GaN, V_Ga–O_N center, charge +1, spin 3/2, about Cs symmetry, nucleus: Ga with 4 N at 1.93 to 1.95 Å, 1.93 Å from the atom with the most spin
functional: DD-PBE0 on HSE06 geometries
remark: a state with opposed spins is lower; the ground state is unsure
⁶⁹Ga quadrupole coupling constant: 11.8 MHz
∫(ρ↑ − ρ↓) dV over the atom's Voronoi cell: -0.004 electrons

N2H4 adsorbed on Ir(111)
functional: optB88-vdW//rev-vdW-DF2
remark: the same calculation in rev-vdW-DF2 missed its lab check on binding energies
harmonic-oscillator adsorption free energy at 10 Pa, 200 °C: -0.33 eV
harmonic-oscillator adsorption free energy at 10 Pa, 300 °C: -0.07 eV
harmonic-oscillator adsorption free energy at 10 Pa, 400 °C: 0.18 eV

amorphous Si28B6P4O75 (BPSG, 3 B : 2 P : 14 Si), reaction B-O + HCl → B-Cl + H-O of one molecule with one B-O bond, lowest found in a search over such bonds
functional: PBE0-D3(BJ) on r²SCAN+rVV10 geometries
remark: barely checked against measurements; the glass is a bond-switching model; probably about 0.2 eV too low, to judge by coupled cluster on molecules; the attacked bond doesn't fully break
saddle-point energy (isolated molecule + pristine glass taken as zero): 0.78 eV

amorphous mixed oxide of indium, gallium and zinc in the atomic proportions 4:2:3, Zn atom (bonded to 5 O; 2.31 Å from the defect) at interstitial H (charge -1; as a hydroxyl; nearest metals Zn at 2.3 Å, Zn at 2.3 Å, Zn at 2.5 Å, In at 2.7 Å and In at 3.1 Å)
functional: LAK on r²SCAN geometries
remark: such values missed their lab check; a learned potential made the glass; it may ionize in a larger cell; metals trap two of the electrons, and in HSE06 such forms are almost never as stable as charge +1
C_Q(⁶⁷Zn): 11.2 MHz

an N vacancy near the interface of Si4O5N2 on Si(001), 3.7 Å into the amorphous Si4O5N2 from interface 2, at a site bonded to 3 Si
functional: HSE06
remark: one site in one model; a metastable level; this method missed its lab check; includes rebonding
vertical transition level relative to the Si valence band maximum, q = -1 → 0: -0.09 eV
E_rel (q: -1 → 0, after the vertical transition): 0.92 eV
mass-weighted distortion ΔQ (0/-1): 2.2 amu^½ Å

SiI4 adspecies on the Si termination of Mo5Si3(110)
functional: optB88-vdW//rev-vdW-DF2
remark: the same calculation in rev-vdW-DF2 missed its lab check on binding energies
harmonic-oscillator adsorption free energy at 10 Pa, 200 °C: -1.31 eV
harmonic-oscillator adsorption free energy at 10 Pa, 300 °C: -1.04 eV
harmonic-oscillator adsorption free energy at 10 Pa, 400 °C: -0.77 eV

amorphous Al2O3 film surface carrying 7.2 fluorine atoms per nm², reaction Al(C2H5)* + F* + C2H6(g) → Al(C2H5)2* + HF(g) at a top Al atom (originally bonded to 2 O and 2 F), 1.11 nm² cell
functional: RPBE//r²SCAN+rVV10
remark: not checked against measurements; a state may be metastable; one patch of a glass that a learned potential made; the surface is metastable, as it has a lower form
reaction energy of ligand uptake: 2.31 eV

gaseous In(acac), name: (acetylacetonato)indium
functional: ωB97M-V//ωB97X-D3(BJ)
remark: not checked against measurements; the ion is at best metastable
adiabatic EA: -0.01 eV
vertical detachment energy (VDE) of the anion: 0.36 eV

N substituting for one Rh atom 4.5 Å beneath the stepped Rh(211) surface, N relaxes off the site
functional: r²SCAN+rVV10 on rescaled rev-vdW-DF2 geometries
remark: the same calculation in rev-vdW-DF2 missed its lab check on pure metals; the slab may have a lower magnetic state
formation energy of substitutional N at the Rh site relative to NH3(g) − 3/2 H2(g) and Rh(s): 3.69 eV

isolated Ru atom adsorbed on Mo(110) covered by two pseudomorphic W overlayers
functional: r²SCAN+rVV10
remark: this method missed its lab check on metal adatoms; the added element's arrangement is assumed
adsorption energy referenced to the isolated gas-phase atom (negative if bound): -6.583 eV

Si, C_i–Sn_Si center, charge -1, spin 1/2, about Cs symmetry, nucleus: Si with 4 Si at 2.33 to 2.36 Å, 3.72 Å from the atom with the most spin, mean of 2 alike
functional: PBEsol on HSE06 geometries
remark: probably depends on the cell's size; the isotropic part lacks core polarization
²⁹Si isotropic hyperfine coupling constant: -12.4 MHz
²⁹Si anisotropic HFCC A_aniso (A∥ = A_iso + 2A_aniso): -2.17 MHz

bare Ru(0001) surface, tricarbonyl(1,3-cyclohexadiene)ruthenium adsorbed on a full inhibitor layer of pyridine (bound by pyridine → pyridine*; 2.5 per nm²), less one molecule per cell,, 1.57 nm² cell, gas at 10 Pa
functional: transition-state theory on r²SCAN+rVV10
remark: not checked against measurements; with estimated vibrations
log₁₀ of the equilibrium fractional surface coverage of the undissociated molecule at 250 °C, reactions excluded: 0.0